Calculations on monoclinic Hf$_{0.5}$Zr$_{0.5}$O$_2$, space group P21/c, doped with aluminum (12.5% of cation sites) and containing 3.12% compensating oxygen vacancies (coherent with the (001) plane of the polar phase at 0% biaxial strain, in its own most stable orientation, one SQS supercell (Hf$_{14}$Zr$_{14}$Al$_4$O$_{62}$)) with r²SCAN+rVV10 yield a Z*(Al), mean of 3.40 e, a Z*(Hf), mean of 5.07 e, a Z*(Zr), mean of 5.12 e and a Z*(O), mean of -2.52 e.
With ωB97X-D3(BJ), we obtain for gaseous SiCl2 (name: silicon dichloride) a Hirshfeld charge of the silicon atom of 0.27 e and a net charge on each Cl atom from Hirshfeld population analysis of -0.14 e.
Calculations on a single gas-phase pair of neutral Si and Cu atoms (projectile: Si, target: Cu at rest, energy: lab frame, scattering: classical, potential: repulsive part, state: lowest found) with scalar-relativistic r²SCAN (remark: not checked against measurements) yield a cross-section for nuclear stopping at an energy of 144 eV of 174 eV Å², a cross-section for nuclear stopping at an energy of 433 eV of 321 eV Å², a cross-section for nuclear stopping at an energy of 1442 eV of 538 eV Å² and a cross-section for nuclear stopping at an energy of 4326 eV of 751 eV Å².
Calculations on a surface O atom (bonded to H and 2 Al, and to Al of the adsorbate; donating 2 H bonds to O; 0.1 Å above the adsorbate-free surface's top heavy atom) beside the adsorbed product of the step O-AlMe2* + O3 → O-AlMe(CH2-OOOH)* (earlier: AlMe3 monomer binds at O-H and loses Me as CH4) on hydroxyl-covered (0001) face of alpha-Al$_2$O$_3$ bearing 15.3 bridged OH groups per square nanometre (at a coverage of 0.73/nm²) with PBEsol ΔSCF on r²SCAN+rVV10 geometries (remark: its lab check passed, but had no case like this; the product may have lower forms) yield an O 1s BE (vs. E$_{vac}$ of the adsorbate-free surface, one-point calibration to experiment) of 535.90 eV and a ΔBE(O 1s) vs. the substrate peak of 1.56 eV.